Calculated properties

Lu8Sc8Pd8H [C2/m], non-spin-polarized / r2SCAN / density: 8.50 g cm⁻³ / E_coh per atom: 4.75 eV per atom / DOS(E_F): 0.743 per eV per atom